GaAlAs₂ (P-4m2) doped with beryllium to 6.8×10²⁰ cm⁻³ (6.25% of the aluminum sites), ordered alloy, periodic array of neutral dopants, at the undoped r2SCAN lattice, no spin-orbit coupling by HSE06 on r2SCAN geometries (remark: this method missed its lab check) => theoretical change in the gap between the host-like VBM and CBM on doping -0.064 eV
heavily doped InSb (F-43m) with 3.12% substitution of Sb by Si ([Si] = 4.5×10²⁰ cm⁻³), periodic array of neutral dopants, at the undoped r2SCAN+rVV10 lattice, no spin-orbit coupling by r²SCAN (remark: the same calculation in HSE06 missed its lab check) => theoretical change in the gap between the host-like VBM and CBM on doping 0.001 eV
heavily doped AlSb (F-43m) with 1.56% substitution of Al by Ge ([Ge] = 2.7×10²⁰ cm⁻³), periodic array of neutral dopants, at the undoped r2SCAN+rVV10 lattice, no spin-orbit coupling by TASK on r2SCAN geometries (remark: not checked against measurements) => theoretical change in the gap between the host-like VBM and CBM on doping 0.008 eV
2H-MoSe₂ (space group P63/mmc) with Tc replacing 4.17% of the Mo atoms (6.7×10²⁰ cm⁻³), bulk layered crystal, periodic array of neutral dopants, at the undoped r2SCAN+rVV10 lattice, site symmetry mm2, no spin-orbit coupling by LAK on r2SCAN+rVV10 geometries (remark: not checked against measurements; another form is close in energy, and other methods may prefer it; other states lie between the host-like edges) => theoretical change in the gap between the host-like VBM and CBM on doping -0.003 eV
diamond (Fd-3m) with Sn on 3.12% of the C sites (5.5×10²¹ cm⁻³), periodic array of neutral dopants, at the undoped r2SCAN lattice, no spin-orbit coupling by LAK on r2SCAN geometries (remark: the same calculation in HSE06 missed its lab check; other states lie between the host-like edges) => theoretical change in the gap between the host-like VBM and CBM on doping -0.865 eV
heavily doped AlSb (F-43m) with 1.56% substitution of Al by Be ([Be] = 2.7×10²⁰ cm⁻³), periodic array of neutral dopants, at the undoped r2SCAN+rVV10 lattice, no spin-orbit coupling by TASK on r2SCAN geometries (remark: the same calculation in HSE06 missed its lab check) => theoretical change in the gap between the host-like VBM and CBM on doping -0.021 eV
bulk BAs (F-43m) in which S substitutes for 3.12% of the As (N_S = 1.1×10²¹ cm⁻³), periodic array of neutral dopants, at the undoped r2SCAN lattice, no spin-orbit coupling by TASK on r2SCAN geometries (remark: the same calculation in HSE06 missed its lab check) => theoretical change in the gap between the host-like VBM and CBM on doping -0.029 eV
2H-WSe2 (P63/mmc) with S on 1% of the Se sites (3.2×10²⁰ cm⁻³), bulk layered crystal, periodic array of neutral dopants, at the undoped r2SCAN+rVV10 lattice, no spin-orbit coupling by LAK on r2SCAN+rVV10 geometries (remark: the same calculation in HSE06 missed its lab check) => theoretical change in the gap between the host-like VBM and CBM on doping 0.000 eV
2H-WSe2 (P63/mmc) with Tc on 4.17% of the W sites (6.7×10²⁰ cm⁻³), bulk layered crystal, periodic array of neutral dopants, at the undoped r2SCAN+rVV10 lattice, site symmetry mm2, no spin-orbit coupling by r2SCAN on r2SCAN+rVV10 geometries (remark: not checked against measurements; another form is close in energy, and other methods may prefer it; other states lie between the host-like edges) => theoretical change in the gap between the host-like VBM and CBM on doping 0.020 eV
2H-MoTe₂ (space group P63/mmc) with O replacing 1% of the Te atoms (2.6×10²⁰ cm⁻³), bulk layered crystal, periodic array of neutral dopants, at the undoped r2SCAN+rVV10 lattice, no spin-orbit coupling by LAK on r2SCAN+rVV10 geometries (remark: the same calculation in HSE06 missed its lab check) => theoretical change in the gap between the host-like VBM and CBM on doping -0.015 eV
SnO2 (P42/mnm) with V on 4.17% of the Sn sites (1.1×10²¹ cm⁻³), periodic array of neutral dopants, at the undoped r2SCAN lattice, no spin-orbit coupling by r²SCAN (remark: not checked against measurements; other states lie between the host-like edges) => theoretical change in the gap between the host-like VBM and CBM on doping 0.087 eV
heavily doped GaAs (F-43m) with 3.12% substitution of Ga by Ti ([Ti] = 6.9×10²⁰ cm⁻³), periodic array of neutral dopants, at the undoped r2SCAN lattice, site symmetry -42m, no spin-orbit coupling by TASK on r2SCAN geometries (remark: not checked against measurements; another form is close in energy, and other methods may prefer it; other states lie between the host-like edges) => theoretical change in the gap between the host-like VBM and CBM on doping 0.144 eV
P6₃mc phase of GaN with 1.39% of its gallium atoms replaced by boron (6.1×10²⁰ cm⁻³), periodic array of neutral dopants, at the undoped r2SCAN lattice, no spin-orbit coupling by r²SCAN (remark: the same calculation in HSE06 missed its lab check) => theoretical change in the gap between the host-like VBM and CBM on doping -0.022 eV
heavily doped InSb (F-43m) with 3.12% substitution of In by Hg ([Hg] = 4.5×10²⁰ cm⁻³), periodic array of neutral dopants, at the undoped r2SCAN+rVV10 lattice, no spin-orbit coupling by r²SCAN (remark: the same calculation in HSE06 missed its lab check) => theoretical change in the gap between the host-like VBM and CBM on doping -0.051 eV
F-doped 2H-MoSe₂ (P63/mmc, 6.25% of Se sites substituted, 2.0×10²¹ cm⁻³), bulk layered crystal, periodic array of neutral dopants, at the undoped r2SCAN+rVV10 lattice, site symmetry m, no spin-orbit coupling by r2SCAN on r2SCAN+rVV10 geometries (remark: not checked against measurements; another form is close in energy, and other methods may prefer it; other states lie between the host-like edges) => theoretical change in the gap between the host-like VBM and CBM on doping 0.030 eV
2H-MoTe₂ (space group P63/mmc) with Br replacing 2.08% of the Te atoms (5.4×10²⁰ cm⁻³), bulk layered crystal, periodic array of neutral dopants, at the undoped r2SCAN+rVV10 lattice, site symmetry m, no spin-orbit coupling by TASK on r2SCAN+rVV10 geometries (remark: not checked against measurements; another form is close in energy, and other methods may prefer it; other states lie between the host-like edges) => theoretical change in the gap between the host-like VBM and CBM on doping 0.003 eV
heavily doped InP (F-43m) with 3.12% substitution of In by Hg ([Hg] = 6.1×10²⁰ cm⁻³), periodic array of neutral dopants, at the undoped r2SCAN+rVV10 lattice, no spin-orbit coupling by LAK on r2SCAN geometries (remark: the same calculation in HSE06 missed its lab check) => theoretical change in the gap between the host-like VBM and CBM on doping -0.099 eV
H-substituted rutile GeO₂ (P42/mnm) ([H] = 2.2×10²¹ cm⁻³, 3.12% of O sites), periodic array of neutral dopants, at the undoped r2SCAN lattice, no spin-orbit coupling by r²SCAN (remark: the same calculation in HSE06 missed its lab check; its carriers are neither clearly free nor bound) => theoretical change in the gap between the host-like VBM and CBM on doping 0.445 eV
heavily doped CdTe (F-43m) with 1.56% substitution of Cd by Al ([Al] = 2.3×10²⁰ cm⁻³), periodic array of neutral dopants, at the undoped r2SCAN+rVV10 lattice, no spin-orbit coupling by LAK on r2SCAN geometries (remark: the same calculation in HSE06 missed its lab check) => theoretical change in the gap between the host-like VBM and CBM on doping -0.025 eV
heavily doped InP (F-43m) with 1.56% substitution of In by Ga ([Ga] = 3.1×10²⁰ cm⁻³), periodic array of neutral dopants, at the undoped r2SCAN+rVV10 lattice, no spin-orbit coupling by r²SCAN (remark: the same calculation in HSE06 missed its lab check) => theoretical change in the gap between the host-like VBM and CBM on doping -0.013 eV
2H-MoS₂ (space group P63/mmc) with Br replacing 1.56% of the S atoms (5.8×10²⁰ cm⁻³), bulk layered crystal, periodic array of neutral dopants, at the undoped r2SCAN+rVV10 lattice, site symmetry m, no spin-orbit coupling by TASK on r2SCAN+rVV10 geometries (remark: not checked against measurements; another form is close in energy, and other methods may prefer it; other states lie between the host-like edges; the band edge that is followed isn't the host's outermost in this method) => theoretical change in the gap between the host-like VBM and CBM on doping -0.010 eV
heavily doped InSb (F-43m) with 3.12% substitution of In by Mg ([Mg] = 4.5×10²⁰ cm⁻³), periodic array of neutral dopants, at the undoped r2SCAN+rVV10 lattice, no spin-orbit coupling by HSE06 on r2SCAN geometries (remark: this method missed its lab check) => theoretical change in the gap between the host-like VBM and CBM on doping 0.047 eV
2H-MoSe₂ (space group P63/mmc) with Br replacing 2.08% of the Se atoms (6.7×10²⁰ cm⁻³), bulk layered crystal, periodic array of neutral dopants, at the undoped r2SCAN+rVV10 lattice, no spin-orbit coupling by HSE06 on r2SCAN+rVV10 geometries (remark: this method missed its lab check; its carriers are neither clearly free nor bound) => theoretical change in the gap between the host-like VBM and CBM on doping -0.043 eV
heavily doped AlP (F-43m) with 3.12% substitution of Al by Ge ([Ge] = 7.6×10²⁰ cm⁻³), periodic array of neutral dopants, at the undoped r2SCAN lattice, no spin-orbit coupling by LAK on r2SCAN geometries (remark: the same calculation in HSE06 missed its lab check; dopant states pin the Fermi level, so the carrier count is an estimate) => theoretical change in the gap between the host-like VBM and CBM on doping -0.009 eV